non-crystalline In–Ga–Zn oxide with [In]:[Ga]:[Zn] = 1:4:1, O atom (bonded to 3 Ga; 3.12 Å from the defect) at an O vacancy holding two H (charge 0; as two H on metals; the missing O was bonded to 1 In, 1 Ga and 1 Zn; nearest metals Zn at 2.1 Å, Ga at 2.2 Å, In at 2.6 Å, Ga at 2.8 Å and Zn at 3.1 Å) / LAK on r2SCAN geometries (remark: such values missed their lab check; a learned potential made the glass; the sign means little, as η is near 1) / ¹⁷O quadrupole coupling C_Q (eQV_zz/h) 2.81 MHz
gallium zinc oxide (amorphous, 1 Ga per 1 Zn), O atom (bonded to 2 Ga and 1 Zn at 1.83 to 1.93 Å), defect-free, quenched sample 6 / r²SCAN (remark: such values missed their lab check; a learned potential made the glass) / ¹⁷O quadrupole coupling C_Q (eQV_zz/h) 4.23 MHz / asymmetry parameter of the nuclear quadrupole interaction 0.72
gallium zinc oxide (amorphous, 1 Ga per 5 Zn), O atom (bonded to 4 Zn; 3.55 Å from the defect) at an O vacancy (charge 0; the missing O was bonded to 4 Zn; nearest metals Zn at 1.5 Å, Zn at 1.7 Å, Zn at 2.4 Å, Zn at 2.9 Å and Zn at 3.0 Å) / HSE06 on r2SCAN geometries (remark: such values missed their lab check; a learned potential made the glass; includes a lasting rearrangement of the glass) / ¹⁷O quadrupole coupling C_Q (eQV_zz/h) -1.83 MHz
indium zinc oxide (amorphous, 5 In per 1 Zn), O atom (bonded to 4 In; 3.39 Å from the defect) at an O vacancy holding one H (charge +1; as H on metal; the missing O was bonded to 4 In; nearest metals In at 2.0 Å, In at 2.3 Å, In at 2.5 Å, In at 2.9 Å and Zn at 3.4 Å) / LAK on r2SCAN geometries (remark: such values missed their lab check; a learned potential made the glass; the sign means little, as η is near 1) / ¹⁷O quadrupole coupling C_Q (eQV_zz/h) 1.45 MHz
indium gallium oxide (amorphous, 1 In per 1 Ga), O atom (bonded to 2 In and 1 Ga; 2.83 Å from the defect) at an O vacancy holding two H (charge 0; as two H on metals; the missing O was bonded to 3 Ga; nearest metals Ga at 1.6 Å, Ga at 2.1 Å, Ga at 2.4 Å, In at 3.3 Å and Ga at 3.4 Å) / LAK on r2SCAN geometries (remark: such values missed their lab check; a learned potential made the glass; includes a lasting rearrangement of the glass; the sign means little, as η is near 1) / ¹⁷O quadrupole coupling C_Q (eQV_zz/h) 4.07 MHz
amorphous Ga-Zn oxide (Ga:Zn = 2:1), O atom (bonded to 2 Ga and 1 Zn; 2.95 Å from the defect) at an O vacancy holding two H (charge +2; as one H on metal and a hydroxyl; the missing O was bonded to 2 Ga and 1 Zn; nearest metals Zn at 1.7 Å, Ga at 1.8 Å, Ga at 3.1 Å, Ga at 3.3 Å and Ga at 3.3 Å) / LAK on r2SCAN geometries (remark: such values missed their lab check; a learned potential made the glass; includes a lasting rearrangement of the glass) / ¹⁷O quadrupole coupling C_Q (eQV_zz/h) 5.06 MHz
indium gallium oxide (amorphous, 2 In per 1 Ga), O atom (neighbours Ga at 1.92 Å (which has 3 O), In at 2.19 Å (6 O), In at 2.21 Å (5 O), In at 2.42 Å (6 O); 2.7 Å from the defect) at an O vacancy (charge 0; the missing O was bonded to 2 In and 2 Ga; nearest metals Ga at 1.6 Å, Ga at 1.7 Å, In at 2.6 Å, In at 2.8 Å and Ga at 3.4 Å) / HSE06 on r2SCAN geometries (remark: such values missed their lab check; a learned potential made the glass; includes a lasting rearrangement of the glass) / ¹⁷O quadrupole coupling C_Q (eQV_zz/h) -3.30 MHz / asymmetry parameter of the nuclear quadrupole interaction 0.59
indium zinc oxide (amorphous, 1 In per 3 Zn), O atom (bonded to 2 In and 2 Zn; to 3 In and 1 Zn without the defect; 2.17 Å from the defect) at an O vacancy with one H 3.4 Å away (charge -1; as H on metal; the missing O was bonded to 3 In and 1 Zn; the metals nearest to the vacant site are In at 1.7 Å, Zn at 2.0 Å, Zn at 2.2 Å, Zn at 2.7 Å and Zn at 3.0 Å) / HSE06 on r2SCAN geometries (remark: such values missed their lab check; a learned potential made the glass; it may ionize in a larger cell; metals trap two of the electrons, and in HSE06 such forms are almost never as stable as charge +1) / ¹⁷O quadrupole coupling C_Q (eQV_zz/h) 3.94 MHz
amorphous In-Ga-Zn oxide (In:Ga:Zn = 2:3:1), O atom (bonded to 1 In and 2 Ga at 1.83 to 2.10 Å), defect-free, quenched sample 3 / r²SCAN (remark: such values missed their lab check; a learned potential made the glass) / ¹⁷O quadrupole coupling C_Q (eQV_zz/h) 4.78 MHz / asymmetry parameter of the nuclear quadrupole interaction 0.08
amorphous InGaZnO4 (cooled at 270 K/ps), O atom (bonded to 1 In and 2 Ga; 2.89 Å from the defect) at an O vacancy (charge +2; the missing O was bonded to 1 In and 2 Ga; nearest metals Ga at 2.0 Å, In at 2.1 Å, In at 2.8 Å, Ga at 3.0 Å and Ga at 3.1 Å) / LAK on r2SCAN geometries (remark: such values missed their lab check; a learned potential made the glass) / ¹⁷O quadrupole coupling C_Q (eQV_zz/h) 4.51 MHz
non-crystalline In–Ga–Zn oxide with [In]:[Ga]:[Zn] = 3:2:1, O atom (bonded to 2 In and 2 Zn; to 3 In and 2 Zn without the defect; 2.60 Å from the defect) at an O vacancy (charge 0; the missing O was bonded to 1 In, 1 Ga and 1 Zn; nearest metals Zn at 1.6 Å, Ga at 1.6 Å, In at 2.2 Å, Ga at 3.2 Å and Ga at 3.7 Å) / r²SCAN (remark: such values missed their lab check; a learned potential made the glass) / ¹⁷O quadrupole coupling C_Q (eQV_zz/h) 1.65 MHz / asymmetry parameter of the nuclear quadrupole interaction 0.57
non-crystalline In–Ga–Zn oxide with [In]:[Ga]:[Zn] = 1:3:6, O atom (bonded to 1 Ga and 3 Zn; 3.33 Å from the defect) at an O vacancy holding one H (charge +1; as H on metal; the missing O was bonded to 1 Ga and 3 Zn; nearest metals Ga at 1.8 Å, Zn at 2.0 Å, Zn at 2.3 Å, Zn at 2.8 Å and Ga at 3.4 Å) / HSE06 on r2SCAN geometries (remark: such values missed their lab check; a learned potential made the glass) / ¹⁷O quadrupole coupling C_Q (eQV_zz/h) -2.34 MHz
indium gallium oxide (amorphous, 3 In per 1 Ga), O atom (bonded to 3 In and 1 Ga; 2.66 Å from the defect) at interstitial H (charge +1; as a hydroxyl; nearest metals Ga at 2.2 Å, In at 2.6 Å, In at 2.6 Å, In at 2.7 Å and In at 2.7 Å) / r²SCAN (remark: such values missed their lab check; a learned potential made the glass) / ¹⁷O quadrupole coupling C_Q (eQV_zz/h) 2.72 MHz / asymmetry parameter of the nuclear quadrupole interaction 0.48
amorphous form of Ga$_2$O$_3$, O atom (bonded to 3 Ga at 1.89 to 1.99 Å), defect-free, quenched sample 7 / r²SCAN (remark: such values missed their lab check; a learned potential made the glass) / ¹⁷O quadrupole coupling C_Q (eQV_zz/h) 2.33 MHz / asymmetry parameter of the nuclear quadrupole interaction 0.84
non-crystalline In–Ga–Zn oxide with [In]:[Ga]:[Zn] = 2:1:2, O atom (bonded to 1 In and 2 Zn; 3.40 Å from the defect) at an O vacancy (charge +2; the missing O was bonded to 2 In and 1 Ga; nearest metals Ga at 2.0 Å, In at 2.2 Å, In at 2.5 Å, Ga at 3.3 Å and Zn at 3.6 Å) / LAK on r2SCAN geometries (remark: such values missed their lab check; a learned potential made the glass; includes a lasting rearrangement of the glass; the sign means little, as η is near 1) / ¹⁷O quadrupole coupling C_Q (eQV_zz/h) -1.31 MHz
non-crystalline In–Ga–Zn oxide with [In]:[Ga]:[Zn] = 3:1:1, O atom (neighbours Ga at 1.90 Å (which has 5 O), In at 2.17 Å (6 O), In at 2.23 Å (4 O), In at 2.41 Å (5 O); 2.73 Å from the defect) at interstitial H (charge -1; as H on metal; nearest metals Zn at 1.7 Å, In at 1.8 Å, Zn at 2.8 Å, Ga at 3.1 Å and In at 3.2 Å) / LAK on r2SCAN geometries (remark: such values missed their lab check; a learned potential made the glass; usually not the lowest form at this charge) / ¹⁷O quadrupole coupling C_Q (eQV_zz/h) 2.90 MHz / asymmetry parameter of the nuclear quadrupole interaction 0.79
indium zinc oxide (amorphous, 1 In per 2 Zn), O atom (bonded to 2 In and 2 Zn; 2.96 Å from the defect) at interstitial H (charge -1; as H on metal; nearest metals Zn at 1.8 Å, In at 2.0 Å, Zn at 2.8 Å, Zn at 3.0 Å and In at 3.0 Å) / LAK on r2SCAN geometries (remark: such values missed their lab check; a learned potential made the glass; usually not the lowest form at this charge) / ¹⁷O quadrupole coupling C_Q (eQV_zz/h) 1.47 MHz
non-crystalline In–Ga–Zn oxide with [In]:[Ga]:[Zn] = 5:1:6, O atom (bonded to 2 In and 2 Zn; 2.76 Å from the defect) at interstitial H (charge +1; as a hydroxyl; nearest metals Zn at 2.4 Å, In at 2.5 Å, In at 2.6 Å, In at 2.7 Å and In at 3.0 Å) / LAK on r2SCAN geometries (remark: such values missed their lab check; a learned potential made the glass; the structure isn't a minimum in HSE06) / ¹⁷O quadrupole coupling C_Q (eQV_zz/h) -1.73 MHz
gallium zinc oxide (amorphous, 5 Ga per 1 Zn), O atom (bonded to 1 Ga and 2 Zn; 2.89 Å from the defect) at an O vacancy holding two H (charge 0; as two H on metals; the missing O was bonded to 3 Ga; nearest metals Ga at 1.7 Å, Ga at 1.9 Å, Ga at 2.0 Å, Ga at 3.2 Å and Zn at 3.2 Å) / r²SCAN (remark: such values missed their lab check; a learned potential made the glass; includes a lasting rearrangement of the glass) / ¹⁷O quadrupole coupling C_Q (eQV_zz/h) 4.78 MHz / asymmetry parameter of the nuclear quadrupole interaction 0.81
amorphous Ga-Zn oxide (Ga:Zn = 1:2), O atom (bonded to 1 Ga and 2 Zn at 1.82 to 1.97 Å), defect-free, quenched sample 6 / r²SCAN (remark: such values missed their lab check; a learned potential made the glass) / ¹⁷O quadrupole coupling C_Q (eQV_zz/h) 3.79 MHz / asymmetry parameter of the nuclear quadrupole interaction 0.86
non-crystalline In–Ga–Zn oxide with [In]:[Ga]:[Zn] = 2:1:3, O atom (bonded to 1 In and 3 Zn; 3.27 Å from the defect) at an O vacancy holding one H (charge -1; as H on metal; the missing O was bonded to 1 In and 3 Zn; nearest metals In at 1.6 Å, Zn at 2.0 Å, Zn at 2.0 Å, Zn at 2.2 Å and Zn at 3.1 Å) / r²SCAN (remark: such values missed their lab check; a learned potential made the glass; it may ionize in a larger cell; metals trap two of the electrons, and in HSE06 such forms are almost never as stable as charge +1) / ¹⁷O quadrupole coupling C_Q (eQV_zz/h) 2.96 MHz / asymmetry parameter of the nuclear quadrupole interaction 0.64
indium gallium oxide (amorphous, 1 In per 2 Ga), O atom (bonded to 1 In and 2 Ga; 2.61 Å from the defect) at an O vacancy holding one H (charge -1; as H on metal; the missing O was bonded to 2 In and 2 Ga; nearest metals In at 1.8 Å, Ga at 2.0 Å, In at 2.1 Å, Ga at 2.5 Å and Ga at 3.7 Å) / LAK on r2SCAN geometries (remark: such values missed their lab check; a learned potential made the glass; metals trap two of the electrons, and in HSE06 such forms are almost never as stable as charge +1) / ¹⁷O quadrupole coupling C_Q (eQV_zz/h) 5.10 MHz
amorphous In2O3, O atom (bonded to 4 In at 2.06 to 2.33 Å), defect-free, quenched sample 6 / HSE06 on r2SCAN geometries (remark: such values missed their lab check; a learned potential made the glass) / ¹⁷O quadrupole coupling C_Q (eQV_zz/h) -2.59 MHz
indium zinc oxide (amorphous, 2 In per 1 Zn), O atom (bonded to 3 In at 2.07 to 2.15 Å), defect-free, quenched sample 3 / r²SCAN (remark: such values missed their lab check; a learned potential made the glass) / ¹⁷O quadrupole coupling C_Q (eQV_zz/h) 4.54 MHz / asymmetry parameter of the nuclear quadrupole interaction 0.35
non-crystalline In–Ga–Zn oxide with [In]:[Ga]:[Zn] = 1:1:2, O atom (bonded to 2 Ga and 1 Zn; 2.95 Å from the defect) at an O vacancy holding one H (charge -1; as H on metal; the missing O was bonded to 1 In, 1 Ga and 1 Zn; nearest metals Ga at 1.7 Å, In at 2.2 Å, Zn at 2.4 Å, Zn at 3.1 Å and Zn at 3.2 Å) / HSE06 on r2SCAN geometries (remark: such values missed their lab check; a learned potential made the glass; it may ionize in a larger cell; metals trap two of the electrons, and in HSE06 such forms are almost never as stable as charge +1) / ¹⁷O quadrupole coupling C_Q (eQV_zz/h) 4.58 MHz
indium gallium oxide (amorphous, 1 In per 5 Ga), O atom (bonded to 1 In and 2 Ga; 3.37 Å from the defect) at an O vacancy (charge +2; the missing O was bonded to 3 Ga; nearest metals Ga at 2.2 Å, Ga at 2.3 Å, Ga at 2.3 Å, Ga at 3.4 Å and In at 3.4 Å) / r²SCAN (remark: such values missed their lab check; a learned potential made the glass; the sign means little, as η is near 1) / ¹⁷O quadrupole coupling C_Q (eQV_zz/h) -5.51 MHz / asymmetry parameter of the nuclear quadrupole interaction 0.91
amorphous In-Ga-Zn oxide (In:Ga:Zn = 10:1:1), O atom (bonded to 3 In at 2.09 to 2.21 Å) (the lower in coupling of 2 such), defect-free, quenched sample 5 / r²SCAN (remark: such values missed their lab check; a learned potential made the glass) / ¹⁷O quadrupole coupling C_Q (eQV_zz/h) 3.21 MHz / asymmetry parameter of the nuclear quadrupole interaction 0.57
amorphous In-Ga-Zn oxide (In:Ga:Zn = 1:1:4), O atom (neighbours Zn at 1.92 Å (which has 4 O), Zn at 1.97 Å (4 O), Zn at 2.03 Å (3 O), Zn at 2.04 Å (4 O); 3.44 Å from the defect) at an O vacancy (charge 0; the missing O was bonded to 4 Zn; nearest metals Zn at 1.6 Å, Zn at 1.9 Å, Zn at 1.9 Å, Zn at 3.0 Å and In at 3.6 Å) / LAK on r2SCAN geometries (remark: such values missed their lab check; a learned potential made the glass; the sign means little, as η is near 1) / ¹⁷O quadrupole coupling C_Q (eQV_zz/h) -0.96 MHz / asymmetry parameter of the nuclear quadrupole interaction 0.84
non-crystalline In–Ga–Zn oxide with [In]:[Ga]:[Zn] = 1:3:2, O atom (bonded to 1 In and 2 Ga at 1.79 to 2.17 Å), defect-free, quenched sample 8 / r²SCAN (remark: such values missed their lab check; a learned potential made the glass; the sign means little, as η is near 1) / ¹⁷O quadrupole coupling C_Q (eQV_zz/h) -5.45 MHz / asymmetry parameter of the nuclear quadrupole interaction 0.94
indium zinc oxide (amorphous, 1 In per 1 Zn), O atom (bonded to 3 In and 1 Zn; 3.87 Å from the defect) at an O vacancy (charge 0; the missing O was bonded to 1 In and 2 Zn; nearest metals Zn at 1.4 Å, Zn at 1.7 Å, In at 1.9 Å, Zn at 3.4 Å and Zn at 3.5 Å) / r²SCAN (remark: such values missed their lab check; a learned potential made the glass) / ¹⁷O quadrupole coupling C_Q (eQV_zz/h) -2.68 MHz / asymmetry parameter of the nuclear quadrupole interaction 0.11